Calculated properties

Within LAK ΔSCF on r2SCAN geometries, an In atom (with a share of the trapped electrons; neighbours O at 2.09, 2.17, 2.23 and 2.46 Å; nearest metal In at 2.96 Å; 2.99 Å from the defect) at interstitial H (charge -1; as a hydroxyl; nearest metals Ga at 2.5 Å, In at 2.6 Å, Zn at 2.8 Å, In at 3.0 Å and In at 3.1 Å) in reduced-density amorphous InGaZnO4 (ρ = 5.24 g cm⁻³) (remark: not checked against measurements; a learned potential made the glass; metals trap two of the electrons, and in HSE06 such forms are almost never as stable as charge +1; without the cell's charged background, about 0.2 eV higher per unit of positive charge) is found to have an In 3d core-level binding energy shift relative to the In average in the defect-free film of -0.13 eV.

An In atom (neighbours O at 2.04, 2.08, 2.19, 2.19 and 2.33 Å; nearest metal In at 3.17 Å; 2.91 Å from the defect) at interstitial H (charge +1; as a hydroxyl; nearest metals In at 2.6 Å, In at 2.8 Å, In at 2.9 Å, In at 3.2 Å and In at 3.3 Å) in glassy In2O3 was studied in LAK ΔSCF on r2SCAN geometries (remark: not checked against measurements; a learned potential made the glass; without the cell's charged background, about 0.2 eV higher per unit of positive charge), where its In 3d core-level binding energy shift relative to the In average in the defect-free film equals 0.08 eV.